formula	symmetry	case	method	remark	result
polar orthorhombic (Pca21) Hf0.5Zr0.5O2 with Ba on 3.12% of the cation sites and W on 3.12% of the cation sites	-	stress-free, one quasi-random Hf15Zr15BaWO64 cell, single domain, axis 1 the long one and 3 along the polarization as counted from fluorite	r2SCAN+rVV10	not checked against measurements	piezoelectric stress constant e33 -1.86 C/m²; piezoelectric stress constant e31 -2.51 C/m²; piezoelectric stress constant e32 -1.79 C/m²; piezoelectric stress constant e15 -0.33 C/m²; piezoelectric stress constant e24 0.73 C/m²
unsupported (111) nanosheet comprising 6 cationic layers of orthorhombic Pca21-ZrO2	-	P along c, adsorption of 1 OH⁻ on the P+ surface and 1 H⁺ on the P− surface per 46 Å²	r2SCAN+rVV10	not checked against measurements	mean cation–O bond length for 2-coordinate O on the positively polarized surface 2.03 Å; ⟨q_Bader⟩ of O_2c at the positive polar surface -1.28 e; mean cation–O bond length for 3-coordinate O on the positively polarized surface 2.19 Å; ⟨q_Bader⟩ of O_3c at the positive polar surface -1.33 e; mean cation–O bond length for 4-coordinate O on the positively polarized surface 2.20 Å; ⟨q_Bader⟩ of O_4c at the positive polar surface -1.35 e
a free-standing (110) film of 6 cation layers cut from rutile (P42/mnm) TiO2	-	2×1 cell, bare, doped with 2 N for O and 1 O vacancy per 38 Å² cell, dopants in the middle layers	r2SCAN+rVV10	not checked against measurements	⟨N_cat⟩ of N 3; mean N bond distance 1.875 Å; average q_Bader(N) -1.36 e; shortest N–vacancy distance d(N–V_O) 2.44 Å; minimum N–N separation 2.96 Å; shortest distance from O vacancy to N 3.98 Å
4H-silicon carbide	P6_3mc, no. 186	scandium–oxygen defect pair (Sc(Si)–O(C)), 4H polytype, charge state -1, point group Cs	PBEsol at r2SCAN's lattice	-	mean O–Si distance (defect O to 2 Si neighbours) 1.689 Å
HCOOH adsorbed on Mo(321) precovered with 10.8 F per nm²	-	1.11 nm² cell	r2SCAN+rVV10//rev-vdW-DF2	the same calculation in rev-vdW-DF2 missed its lab check on clean surfaces	Ead (negative = bound) -0.82 eV; ΔE_ads relative to the clean surface (positive = weaker adsorption) 1.22 eV
Sb_4 on unpassivated Ge(100) p(2×2) (buckled-dimer reconstruction)	-	most stable configuration found, no reaction with the surface	HSE06+D3(BJ)//r2SCAN+rVV10	the same calculation in r2SCAN+rVV10 missed its lab check	binding energy per atom relative to free atoms (positive = bound) 3.37 eV; splitting energy into 2-atom + 2-atom adsorbed clusters 0.16 eV
β-silicon nitride	-	hydrogen–vacancy defect pair (H(i)–v(N)), on N bonded to 3 Si at 1.73 Å on average, magnetization 0 μB per cell at charge 0 and 1 μB per cell at charge -1, not the lowest-energy form at charge -1	HSE06	one charge is never the lowest (negative U); such barriers missed their lab check, and real ones can be far lower	Marcus barrier for electron capture in charge state 0 0.01 eV
GaN(10-10) with F singly capping each top Ga and H singly capping each top N, after replacing 3.0 N per nm² with 3 F each	-	lateral cell area of 0.99 nm²	HSE06//r2SCAN+rVV10	a rebuilt layer, which a real surface needn't reach	valence-band maximum (VBM) of the upper half-slab on the absolute vacuum scale -9.11 eV; lowest unoccupied state in the upper half of the slab, referenced to the vacuum level -5.26 eV
wurtzite Al0.67Sc0.33N(0001) film sandwiched between two Pt(111) electrodes under short-circuit boundary conditions	-	8 cation planes thick, ordered alloy with zigzag chains of the rarer cation, fcc Pt strained to fit the film, abrupt single-domain model, with Al in place of the metal of the electrode's first plane at its top interface	r2SCAN+rVV10	not checked against measurements; an electrode reconstructed	average electron barrier of the two contacts, poled up minus poled down -0.60 eV; energy asymmetry between the polar states, E(Pup) − E(P_down) 4.05 J m⁻²; top electrode (TE) bias at which neither polarisation direction is energetically favoured (first-order approximation) -1.93 V
Ba-alloyed rock-salt SrO containing 8 Ba in place of Sr per 16 formula units	-	single SQS realization, relaxed to zero stress then held at constant strain, P1 symmetry, a ≤ b ≤ c in the pseudocubic frame, monodomain state at 0 K	r2SCAN+rVV10 with PBEsol's Born charges and ε∞	not checked against measurements	a-axis relative permittivity between −1 and +1 MV/cm 40.9; polarization change ΔP along a under 1 MV/cm applied in the dielectrically stiffer sense 3.50 μC cm⁻²; volumetric energy density on charging to 1 MV cm⁻¹ in the dielectrically stiffer sense along a 1.71 J/cm³; field-induced polarization along a at 1 MV/cm (softer sense) 3.57 μC cm⁻²; ESD at 1 MV/cm along a (softer bias polarity) 1.75 J/cm³
Cu(110) without adsorbates	-	one impact of a neutral 25 eV Ar atom, perpendicular impact on a slab at 0 K, lateral offsets of 1.25 Å from an uppermost Cu and 1.01 Å from Cu lying 1.1 Å below the top, depth positive below the highest host atom	r2SCAN molecular dynamics	one trajectory, not a mean	E_kin,slab(t = 41.4 fs) 7.86 eV; E_kin,slab(t = 43.4 fs) 9.49 eV; E_kin,slab(t = 65 fs) 12.82 eV; E_kin,slab(t = 83.8 fs) 11.37 eV; E_kin,slab(t = 117.3 fs) 8.23 eV; E_kin,slab(t = 133.7 fs) 6.58 eV
Zn_1 on Pd(100)	-	-	RPBE	the same calculation in r2SCAN+rVV10 missed its lab check on metal adatoms; the slab's magnetism may be an artefact	atomic adsorption energy with respect to the isolated atom (negative means binding) -1.797 eV
a C dangling bond (backed by three Si) with added H near the interface of SiO2 on the polar faces of 4H-SiC (model 3)	-	0.9 Å into the 4H-SiC from interface 2, the C face, (000-1), of 4H-SiC against SiO2	HISS	one site in one model; a lower structure may be missing; the same calculation in HSE06 missed its lab check	passivation reaction energy referenced to H2 molecules, with the Fermi level at midgap of 4H-SiC (negative = exothermic) -2.23 eV
(100) face of MgO with no preadsorbed species	-	etch step SOCl2(g) → Cl (on 1 Mg) + SOCl (on 2 Mg and 1 O), with the surface's Mg-O parted (SOCl2 breaking its S-Cl bond), periodic slab with a lateral area of 1.41 nm²	transition-state theory on RPBE//r2SCAN+rVV10	not checked against measurements; a lower path may exist	log₁₀[r(1 Torr, 25 °C)/s⁻¹] for reaction from the gas phase (r per free site) -15.1; log₁₀[r(1 Torr, 250 °C)/s⁻¹] for reaction from the gas phase (r per free site) -8.5; log₁₀[r(1 Torr, 600 °C)/s⁻¹] for reaction from the gas phase (r per free site) -4.7
α-cristobalite SiO2(101) surface with 4.9 single silanol groups per nm²	-	band of the O-H stretch of hydrogen-bonded OH bonded to Si (the lower in wavenumber of 2 such; 2 modes per cell) at the reacting site after the step Ge-O-H* + HfCl4 → Ge-O-HfCl3* + HCl (earlier: GeCl4 binds at O-H and loses Cl as HCl, then H2O replaces the grafted group's Cl with OH, releasing HCl (three times)), lateral cell size 1.6 nm²	rev-vdW-DF2	the product may have lower forms	average length of the bonds undergoing the stretching vibration 0.991 Å
elementary step NH2N* + * → NHN* + H* on Ir(100)	-	-	optB88-vdW//rev-vdW-DF2	the same calculation in rev-vdW-DF2 missed its lab check	activation energy from the adsorbed reactant 0.84 eV
gas-phase dissociative electron attachment e⁻ + CrO2(OEt)2 → CrO2(OEt) + OEt⁻	-	-	ωB97M-V//ωB97X-D3(BJ)	not checked against measurements; the double hybrid and the other functionals disagree	thermochemical threshold at 0 K 1.21 eV
zinc blende ZnSe	F-43m, no. 216	germanium substitutional on zinc, μ_tot(q = +2) = 0 μB, μ_tot(q = +1) = 1 μB	HSE06 + one-dimensional multiphonon theory	from an extrapolated curve; other routes probably dominate; such values missed their lab check badly, and real capture can be far faster	direct non-radiative multiphonon capture cross-section for electrons at room temperature, defect initially in charge state +2 4.1e-16 cm²; direct non-radiative multiphonon capture cross-section for electrons at 150 K, defect initially in charge state +2 1.9e-17 cm²; direct non-radiative multiphonon capture cross-section for electrons at 450 K, defect initially in charge state +2 2.4e-15 cm²; Cn (300 K, direct multiphonon capture, defect charge q = +2 before capture) 1.3e-08 cm³/s; activation energy of the electron capture cross-section near 300 K, charge state +2 0.12 eV
NH2NH adsorbed on Ru(10-15) precovered with 1.2 dmpd per nm²	-	1.69 nm² cell, dmpd: 2,4-dimethylpentadienyl	rev-vdW-DF2	this method missed its lab check on clean surfaces; the clean surface was searched harder than the layer; the clean surface's cell may differ in width	ΔE_ads relative to the clean surface (positive = weaker adsorption) 0.29 eV
the aqueous oxidation of the Si-Si bond of Si(SiH3)2F-SiH3 (a cluster model of silicon) by H2O2 with NH3	-	3 further explicit waters, etchant at 1 mol/L, its parts already together, multistep oxidation	ωB97M-V/SMD//B3LYP-D4	this method missed its lab check	electronic energy of the entrance-channel complex relative to the separated-reactant asymptote -34.1 kJ mol⁻¹; electronic energy of TS1 (Si–O bond formation and H transfer) relative to the separated reactants -32.7 kJ mol⁻¹; E_elec rel. to isolated reactants (INT, adduct) -66.7 kJ mol⁻¹; relative electronic energy of TS2 (Si-O forming, Si-Si breaking, O-O breaking, H transfer) vs. separated reactants -31.8 kJ mol⁻¹; electronic energy of the exit-channel complex relative to the separated-reactant asymptote -578.2 kJ mol⁻¹
F-covered monoclinic HfO2(-111), 18.3 F atoms/nm²	-	reaction Hf* + 4 F* + 2 H2(g) → Hf vacancy + HfH2F2(g) + 2 HF(g) at a top Hf atom (originally bonded to 6 F; already out on the surface, 6.3 Å from its lattice site), after surface restructuring, in a cell of 1.31 nm²	r2SCAN+rVV10	this method missed its lab check on which materials etch; the surface has many rebuilt forms, and lower ones may exist; the surface is metastable, as it has a lower form	ΔE_overall per atom removed 7.10 eV
SiHCl3(a) → SiHCl2(a) + Cl(a) on Si-terminated t-MoSi2(112) predosed to a coverage of 12.1 O atoms/nm²	-	simulation cell of 1.24 nm² in the surface plane	rev-vdW-DF2	this method missed its lab check on clean surfaces' barriers; the surface itself rearranges; the layer has a lower arrangement that the search missed; may include a further rebuilding of the surface; the barrier may be too low, as DFT didn't follow the whole path	activation energy from the adsorbed reactant 1.29 eV; ETS − E(separately adsorbed products) 1.40 eV
clean Al(111) single-crystal surface	-	ordered monolayer of the phosphonic acid C12H24F3O3P (R-PO(OH)2 → RPO3H* + ½ H2, R = 12,12,12-trifluorododecyl), areal density 3.63 nm⁻², 1-molecule supercell	rev-vdW-DF2	this kind of calculation missed its lab check	monolayer thickness d between the uppermost atoms of the uncoated substrate and of the molecules, neglecting H 14.3 Å
alpha-alumina	-	nitrogen–magnesium defect pair (N(O)–Mg(Al)), charge +2, C1 symmetry, local vibrational mode: the only one	r²SCAN	its lab check passed, but had no case like this; may lie within the host's longitudinal optical band	harmonic ¹⁴N → ¹⁵N isotope shift for the defect N atom -16.9 cm-1; harmonic isotopic shift on replacing ¹⁶O with ¹⁸O at a site 1.49 Å from the defect's N -11.3 cm-1